Computed values

PBEsol ΔSCF on r2SCAN geometries run on HfO2 (amorphous) contacted on both sides by Ti3AlC(001), Ti atom (bonded to 1 O at 1.99 Å, 1 C at 2.10 Å and 3 Al at 2.75 to 3.11 Å; in the electrode's outer plane) in a stack (remark: atoms' shifts narrowly missed their lab check; one small model of the interface; the stack's own moments are left out) finished: core-level Ti 2p3/2 binding energy (from the Fermi level, calibrated to one measured line) = 455.10 eV, core-level Ti 2p binding-energy shift (relative to the mean line inside the electrode) = 0.48 eV, initial-state part of the Ti 2p shift (relative to the mean line inside the electrode) = 0.68 eV, final-state (screening) part of the Ti 2p shift (relative to the mean line inside the electrode) = -0.20 eV
PBEsol ΔSCF on r2SCAN+rVV10 geometries run on hydroxyl-covered anatase TiO2(001) with a terminal OH density of 4.7 × 10¹⁴ cm⁻², surface Ti atom (bonded to 5 O, and to O of the adsorbate; 1.5 Å below the adsorbate-free surface's top heavy atom) beside the adsorbed product of the step O-Ti(OiPr)3* + H2O → O-Ti(OH)(OiPr)2* + iPrOH (earlier: Ti(OiPr)4 binds at O-H and loses OiPr as iPrOH), surface coverage 0.78 nm⁻² (remark: its lab check passed, but had no case like this; the real surface's full reconstruction is left out; its calibration, in a metal, may not carry over; the product may have lower forms; less sure for a transition metal in a compound) finished: core-level Ti 2p3/2 binding energy (from the vacuum level of the adsorbate-free surface, calibrated to one measured line) = 462.82 eV
r2SCAN ΔSCF on r2SCAN+rVV10 geometries run on amorphous InGaZnO4 with 6.9 OH per nm², Ti atom (bonded to 4 Cl, and to O of the surface) of intact adsorbed TiCl4, coverage 0.86 per nm² (remark: its lab check passed, but had no case like this; one small patch, and a learned potential made the glass; the surface is metastable, as it has a lower form; its calibration, in a metal, may not carry over; a bond of the surface opens; less sure, as electrons probably drifted into a level that the hole pulls down; less sure for a transition metal in a compound) finished: core-level Ti 2p3/2 binding energy (from the vacuum level of the adsorbate-free surface, calibrated to one measured line) = 462.43 eV
RPBE ΔSCF on r2SCAN+rVV10 geometries run on TiN(111) covered by 2/3 ML O + 1/3 ML OH, both on the N sites that continue the bulk lattice, surface Ti atom (bonded to 3 O, and to 2 F and Cl of the adsorbate; 1.2 Å above the adsorbate-free surface's top heavy atom) beside reacted ClF3 (split into Cl (on Ti), 2 × F (on Ti) and HF (with H from the slab, with no bond to the surface)), surface coverage 1.08 nm⁻² (remark: its lab check passed, but had no case like this; an idealized termination; its calibration, in a metal, may not carry over; other products may be lower) finished: core-level Ti 2p3/2 binding energy (from the Fermi level, calibrated to one measured line) = 456.57 eV